DFT results

Cu4Y3Zn2 [C2/m]
functional: SevenNet-l3i5 (machine-learned potential)
formation enthalpy: -0.31 eV per atom

ordered Sr2Si0.5Ge0.5O4 [Cmmm]
functional: DFT-LDA
remark: doubtful: it includes the strain energy of another functional's geometry
formation enthalpy: -3.08 eV per atom

Co2NiTe6 [P-31m], two-dimensional crystal, 1L
functional: MS1
remark: doubtful: it includes the strain energy of another functional's geometry
formation enthalpy: -0.26 eV per atom

GaPSbSr2 [P21/m]
functional: HSE06 hybrid DFT
remark: doubtful: it includes the strain energy of another functional's geometry
formation enthalpy: -0.89 eV per atom

Ba2HfS2Se2 [I4/mmm]
functional: BEEF-vdW
remark: doubtful: it includes the strain energy of another functional's geometry
formation enthalpy: -1.98 eV per atom

H6K2Si [P-3m1]
functional: HSE06 hybrid DFT
formation enthalpy: -0.18 eV per atom

MoV [Fd-3m]
functional: HSE06 hybrid DFT
remark: doubtful: it includes the strain energy of another functional's geometry
formation enthalpy: -0.11 eV per atom

ZrCoGa [P-62m]
functional: MACE-MPA-0 (machine-learned potential)
formation enthalpy: -0.57 eV per atom

HfNb2O8Ta [Pmmm]
functional: SevenNet-0 (machine-learned potential)
formation enthalpy: -2.75 eV per atom

Cu2S3SiTeZn [Cm]
functional: DFT (PBEsol)
formation enthalpy: -0.44 eV per atom

Ag4In [R-3m]
functional: DFT (PBEsol)
formation enthalpy: 0.04 eV per atom

Pd4Si4Sr [I4/m]
functional: PET-OMat-S (machine-learned potential)
formation enthalpy: -0.66 eV per atom

BiCs6Sb5Sn2 [P1]
functional: PET-MAD-S 1.6 (machine-learned potential)
formation enthalpy: -0.53 eV per atom

KZrO3 [C2/m]
functional: r²SCAN+rVV10
remark: doubtful: it includes the strain energy of another functional's geometry
formation enthalpy: -2.82 eV per atom

Cu4RuY5 [P4/mmm]
functional: DFT (PBEsol)
formation enthalpy: -0.25 eV per atom

Se8VZr3 [R-3m]
functional: rVV10
formation enthalpy: -1.09 eV per atom

Al3Co2Pd [P4/mmm]
functional: DFT (PBEsol)
formation enthalpy: -0.69 eV per atom

Ni5Ga4Al [P4/mmm]
functional: DFT (PBEsol)
formation enthalpy: -0.47 eV per atom

Cu3Ti4 [P6/mmm]
functional: r2SCAN meta-GGA
formation enthalpy: -0.07 eV per atom

AsP3Sb2 [Cm]
functional: rev-vdW-DF2
formation enthalpy: 0.10 eV per atom

AgCu3In4Te8 [R3m]
functional: HSE06 hybrid DFT
remark: doubtful: it includes the strain energy of another functional's geometry
formation enthalpy: -0.37 eV per atom

Cu2InZr [Fm-3m]
functional: DFT (PBEsol)
formation enthalpy: -0.27 eV per atom

AgAuLa6O12 [C2/m]
functional: PBEsol+D3(BJ)
remark: doubtful: it includes the strain energy of another functional's geometry
formation enthalpy: -2.72 eV per atom

Au7Pd2 [P-31m]
functional: r2SCAN meta-GGA
formation enthalpy: -0.06 eV per atom